Formula; Symmetry; Method; Calculated band gap [eV]
Au1 Cu1 Zr4; Cmmm; DFT-HSE06; 0.00